Calculated properties

trigonal BaZn$_{2}$As$_{2}$ (#164), temperature: 600, bands: hse06, carriers: electrons, doping: 19 by perturbation theory (r2SCAN) => electronic permittivity, as AMSET was given it 11.8
tetragonal Sr$_{3}$BN$_{3}$ (#123), temperature: 900, bands: hse06, carriers: electrons, doping: 19 by perturbation theory (r2SCAN) => electronic permittivity, as AMSET was given it 5.1
monoclinic Sr$_{4}$Cu$_{2}$O$_{7}$ (#14) by perturbation theory (r2SCAN+U) => electronic permittivity, as AMSET was given it 6.1
NaGe3P3 (Pmc21), temperature: 300, bands: hse06, carriers: holes, doping: 19 by perturbation theory (r2SCAN) => electronic permittivity, as AMSET was given it 8.6
monoclinic Te$_{2}$Se (#5), temperature: 300, bands: hse06, carriers: holes, doping: 19 by perturbation theory (r2SCAN) => electronic permittivity, as AMSET was given it 15.9
orthorhombic ZrSnTe$_{3}$ (#62) by perturbation theory (r2SCAN) => electronic permittivity, as AMSET was given it 14.2
triclinic Se$_{8}$S (#1), temperature: 600, bands: hse06, carriers: holes, doping: 19 by perturbation theory (r2SCAN) => electronic permittivity, as AMSET was given it 7.5
monoclinic GeSbTe$_{3}$ (#7) by perturbation theory (r2SCAN) => electronic permittivity, as AMSET was given it 13.2
rock-salt SrTe (Fm-3m) by perturbation theory (r2SCAN) => electronic permittivity, as AMSET was given it 5.4
Bi6WO12 (R-3), temperature: 900, bands: hse06, carriers: electrons, doping: 19 by perturbation theory (r2SCAN) => electronic permittivity, as AMSET was given it 6.0
orthorhombic Y$_{3}$AlPo$_{6}$ (#36), temperature: 900, bands: hse06, carriers: holes, doping: 19 by perturbation theory (r2SCAN) => electronic permittivity, as AMSET was given it 10.2
tetragonal Ag2MgSiTe4 (I-4), temperature: 900, bands: hse06, carriers: electrons, doping: 19 by perturbation theory (r2SCAN) => electronic permittivity, as AMSET was given it 7.9
hexagonal Rb$_{2}$LiSb (#194), temperature: 600, bands: hse06, carriers: holes, doping: 19 by perturbation theory (r2SCAN) => electronic permittivity, as AMSET was given it 5.8
tetragonal Tl$_{2}$InAlTe$_{4}$ (#125), temperature: 600, bands: hse06, carriers: electrons, doping: 19 by perturbation theory (r2SCAN) => electronic permittivity, as AMSET was given it 10.6
rhombohedral Ba$_{3}$BiN (#166), temperature: 600, bands: hse06, carriers: holes, doping: 19 by perturbation theory (r2SCAN) => electronic permittivity, as AMSET was given it 9.8
trigonal AgScSe$_{2}$ (#164) by perturbation theory (r2SCAN) => electronic permittivity, as AMSET was given it 10.2
sulvanite-type Cu$_{3}$TaTe$_{4}$, temperature: 900, bands: hse06, carriers: electrons, doping: 19 by perturbation theory (r2SCAN) => electronic permittivity, as AMSET was given it 8.9
antiperovskite Mg$_{3}$BiN, temperature: 600, bands: hse06, carriers: holes, doping: 19 by perturbation theory (r2SCAN) => electronic permittivity, as AMSET was given it 11.9
orthorhombic LaOSe (#64), temperature: 900, bands: hse06, carriers: electrons, doping: 19 by perturbation theory (r2SCAN) => electronic permittivity, as AMSET was given it 6.6
rhombohedral SbSiTe3 (R-3), temperature: 600, bands: hse06, carriers: holes, doping: 19 by perturbation theory (r2SCAN) => electronic permittivity, as AMSET was given it 15.7
tetragonal BaTe$_{3}$ (#113), temperature: 600, bands: hse06, carriers: holes, doping: 19 by perturbation theory (r2SCAN) => electronic permittivity, as AMSET was given it 11.3
rhombohedral ScSiTe$_{3}$ (#148), temperature: 900, bands: hse06, carriers: electrons, doping: 19 by perturbation theory (r2SCAN) => electronic permittivity, as AMSET was given it 9.4
orthorhombic ZrSn$_{2}$Se$_{4}$ (#55) by perturbation theory (r2SCAN) => electronic permittivity, as AMSET was given it 9.9
tetragonal scheelite BiVO$_{4}$, temperature: 900, bands: hse06, carriers: electrons, doping: 19 by perturbation theory (r2SCAN) => electronic permittivity, as AMSET was given it 6.5